{"compound": "Ti2MnCoRh2Ga2", "space_group": "P-4m2", "method": "r2SCAN", "mean Bader basin volume (Ti) [Å³]": 9.6, "mean Bader basin volume (Mn) [Å³]": 12.9, "mean Bader basin volume (Co) [Å³]": 13.2, "mean Bader basin volume (Rh) [Å³]": 19.1, "mean Bader basin volume (Ga) [Å³]": 13.4}
{"compound": "ScCo6Ge4Si2", "space_group": "P6/mmm", "method": "r2SCAN", "mean Bader basin volume (Sc) [Å³]": 10.2, "mean Bader basin volume (Co) [Å³]": 11.4, "mean Bader basin volume (Ge) [Å³]": 15.0, "mean Bader basin volume (Si) [Å³]": 11.5}
{"compound": "ordered SrIn0.25Al0.75", "space_group": "Pmm2", "method": "r2SCAN", "mean Bader basin volume (Sr) [Å³]": 24.3, "mean Bader basin volume (In) [Å³]": 49.9, "mean Bader basin volume (Al) [Å³]": 43.1}
{"compound": "Zr-Rh-Ga compound Zr2Rh2Ga3", "space_group": "C2/m", "method": "r2SCAN", "mean Bader basin volume (Zr) [Å³]": 14.5, "mean Bader basin volume (Rh) [Å³]": 20.7, "mean Bader basin volume (Ga) [Å³]": 15.7}